Calculated properties

At the hybrid DFT (HSE06) level, Sb on N's site in wurtzite GaN (P63mc) (charge +2, spin 1, about C1 symmetry, nucleus: Ga with 3 N at 1.89 to 1.92 Å and 1 Sb at 2.47 Å, 2.47 Å from the atom with the most spin) (remark: the ground state is unsure; the isotropic part lacks core polarization) shows a Fermi contact term for ⁶⁹Ga of -43.9 MHz and a ⁶⁹Ga anisotropic hyperfine parameter b (A∥ = a + 2b) of 12.4 MHz.